When RhCo2 in P-6m2 (-2% uniaxial strain along [0001]) is calculated with MACE-MPA-0 (machine-learned potential), the elastic strain energy is 5.426 meV/atom and the uniaxial stress (+ tensile, − compressive) is -7.069 GPa. When antiperovskite Sr3SnO is calculated with WC, the ΔEf is -1.75 eV atom⁻¹. We ran optB88-vdW on Pt5SSe6Te3 in P3m1 (remark: doubtful: it includes the strain energy of another functional's geometry) and found that its ΔEf is -0.30 eV atom⁻¹. When Ti3NbN4 in P4/mmm (-1.2% uniaxial strain along [110]) is calculated with DFT (PBE), the a-axis length is 3.026 Å, the lattice parameter c is 8.610 Å, the mass density is 6.163 g/cc, the ⟨dNN⟩ is 2.113 Å, the smallest first-neighbour distance of nitrogen is 2.109 Å and the maximum distance from N to its first-shell neighbors is 2.196 Å. When Ti3Se4Te2 in P-3m1 (on the lattice of Hf3Se4Te2) is calculated with DFT (PBEsol) (remark: doubtful), the density of states within about 0.2 eV of the Fermi energy is 0.430 states/eV per atom. When CoPtNi2Si4 in Pm (+1.6% uniaxial strain along [100]) is calculated with DFT (PBE), the maximum distance from Pt to its first-shell neighbors is 2.809 Å and the mean strain normal to the load axis is -0.616 %. When ScGa2BN4 in Pm is calculated with PET-OMAD-S (machine-learned potential), the mean atomic volume is 10.4 A^3/atom. We ran PBE+U on RbCrNb2O7 in Pmc21 and found that its largest local magnetic moment (spin contribution) is 3.010 μ_B.